DFT results

Crystal; Symmetry; Method; Result
CsHgIBr2; Pmm2, orthorhombic; r2SCAN+rVV10; atomic volume 37.0 Å^3/atom
CaHgPb6; Fm-3m; PBEsol; "ω_ln 5.1 meV; clean-limit London penetration depth 56 nm; ξ_clean 320 nm; relative width of the superconducting gap distribution on the Fermi surface 34 %; λ × mean-squared phonon energy 33 meV²"
CaAgBr3; R-3c, rhombohedral; r2SCAN+rVV10; "theoretical density 4.28 g/cc; energy above the lowest-energy combination of other phases 44 meV per atom; energy of cohesion 3.47 eV per atom"
CsPbSn4; P6/mmm, hexagonal; r2SCAN+rVV10; "theoretical density 6.66 g/cc; energy above the lowest-energy combination of other phases 93 meV per atom; energy of cohesion 3.08 eV per atom; density of states at the Fermi level 0.38 per eV per atom"
Sc2BC2; I4/mmm, tetragonal; r²SCAN; atomic volume 11.9 Å^3/atom
Mg2Pd5CdPb2; R3m, rhombohedral; PBEsol, Reuss's bound at 300 K; bulk modulus in the Reuss approximation at 300 K calculated with the PBEsol functional 103.7 GPa
NaLi3Sr4As4; P63mc, hexagonal; r2SCAN+rVV10; formation energy from the elements -1.16 eV per atom
NaSnSe2; R-3m; r2SCAN+rVV10, from the optical spectrum; intraband plasma energy ħω_p 3.21 eV
PdTl2; I4/mcm; r2SCAN+rVV10; "theoretical density 12.98 g/cc; energy above the lowest-energy combination of other phases -5 meV per atom; energy of cohesion 3.23 eV per atom; density of states at the Fermi level 0.40 per eV per atom"
GeBr; P-3m1, trigonal; r2SCAN+rVV10; formation energy from the elements -0.40 eV per atom
CaTeBrF; P4/nmm, tetragonal; r2SCAN+rVV10, for the best-conducting or the mean polarisation; interband onset energy (interband ε₂ = 1, best-conducting or average polarisation) 1.29 eV
Zr5Pb3N; P63/mcm, hexagonal; a learned potential, quasi-harmonic to first order, on a structure that the potential relaxed and DFT didn't; axial thermal expansivity (1/c)(dc/dT) at 300 K from an ML potential 14.8 ×10⁻⁶ K⁻¹